Calculated properties

compound & symmetry & functional & remark & result \\
\hline
BaCaAg4S4 & C2/m & r2SCAN+D3(BJ) & - & electron effective mass 0.20 electron masses \\
tetragonal MnBaSb & P4/nmm & r²SCAN & not the ground state & formation energy -0.68 eV per atom \\